DFT results

According to HSE06 on r2SCAN geometries, 4H-SiC (P63mc) with As on 6.25% of the C sites (3.0×10²¹ cm⁻³) (periodic array of neutral dopants, site beside 4 Si (hexagonal), at the undoped r2SCAN lattice, site symmetry 3m, no spin-orbit coupling) (remark: not checked against measurements) has a theoretical band gap of the undoped host of 3.137 eV.
At the r2SCAN+rVV10 level, the etch reaction 1/2 Al2O3(s) + 3 HCl(g) + PMe3(g) → AlCl3(PMe3)(g) + 1.5 H2O(g) of bulk Al2O3 (R-3c) shows an overall reaction energy per atom removed of -0.14 eV.
According to ωB97M-V//ωB97X-D3(BJ), gaseous MoMeCl4⁻ (anion of: tetrachloro(methyl)molybdenum) has a ground-state spin multiplicity of 3.
At the r2SCAN ΔSCF on r2SCAN+rVV10 geometries level, a surface Hf atom (bonded to 6 O, and to F of the adsorbate; 1.4 Å below the adsorbate-free surface's top heavy atom) beside intact adsorbed hexafluoroacetylacetone (enol) on a-HfO2 with OH coverage of 6.7 nm⁻² (coverage 0.84 per nm²) (remark: its lab check passed, but had no case like this; one small patch, and a learned potential made the glass; at best metastable, as a reacted form is lower; a bond of the surface opens; less sure for a transition metal in a compound) shows a core-level Hf 4f7/2 binding-energy shift (relative to the substrate's own line) of 0.91 eV, an initial-state part of the Hf 4f7/2 shift (relative to the substrate's own line) of 0.57 eV and a final-state (screening) part of the Hf 4f7/2 shift (relative to the substrate's own line) of 0.34 eV.
At the HSE06 on r2SCAN geometries level, an O atom (bonded to 3 In and 1 Zn; 3.36 Å from the defect) at an O vacancy holding one H (charge +1; as H on metal; the missing O was bonded to 1 In, 1 Ga and 2 Zn; nearest metals Ga at 1.9 Å, Zn at 2.1 Å, Zn at 2.5 Å, In at 2.6 Å and Ga at 3.5 Å) in a-InGaZnO4 (cooling rate 3 K/ps) (remark: such values missed their lab check; a learned potential made the glass; the sign means little, as η is near 1) shows a quadrupole coupling C_Q of ¹⁷O of -2.36 MHz.
According to B2GP-PLYP-D3(BJ)//ωB97X-D3(BJ), the gas-phase dissociative electron attachment e⁻ + BCl2(dmp) → BCl2 + dmp⁻ (dmp: 3-dimethylaminopropyl) (remark: not checked against measurements) has a thermochemical threshold energy at 0 K of 5.40 eV.
According to r2SCAN + T-matrix and Boltzmann transport, Hf on B's site in zinc-blende BP (F-43m) (charge +1, Hf relaxed off the site, no free-carrier scattering) (remark: this method missed its lab check on dopants that give free carriers) has a threshold defect concentration (lowering the lattice thermal conductivity at 300 K by 10%) of 7.6e+17 cm⁻³ and a threshold defect concentration (lowering the lattice thermal conductivity at 300 K by 50%) of 1.6e+19 cm⁻³.
At the PBEsol ΔSCF on HSE06 geometries level, an O atom (bonded to 2 Si at 1.59 to 1.67 Å with an angle of 138°; 3.4 Å from the defect's centre; 0.8 Å into the amorphous SiO2 from the Si0.75Ge0.25/SiO2 interface at the channel's lower face) at a Si dangling bond (backed by two Ge and one Si) (charge -1; 0.3 Å into the Si0.75Ge0.25 from the Si0.75Ge0.25/SiO2 interface at the channel's lower face) in a stack of HfO2/SiO2 on Si0.75Ge0.25(001) pseudomorphically strained to Si (remark: atoms' shifts narrowly missed their lab check; one small model of the interface; the alloy is an ordered stand-in) shows a core-level O 1s binding-energy shift (relative to the mean line inside the amorphous SiO2 on the channel's upper face without the defect) of -1.12 eV, an initial-state part of the O 1s shift (relative to the mean line inside the amorphous SiO2 on the channel's upper face without the defect) of -0.49 eV and a final-state (screening) part of the O 1s shift (relative to the mean line inside the amorphous SiO2 on the channel's upper face without the defect) of -0.63 eV.